Within r2SCAN+rVV10, SiH3(NMe2) adsorbed on Pt(111), with a quarter layer of O in fcc hollows (2×2) (0.94 intact molecules per nm²) (remark: at best metastable, as a reacted form is lower in r2SCAN+rVV10) is found to have a shortest N_ads–Pt_surf bond distance of 2.26 Å, a maximum change in Si–N bond length upon adsorption of 0.102 Å, a maximum change in C–N bond length upon adsorption of 0.042 Å and a maximum change in Si–H bond length upon adsorption of -0.012 Å.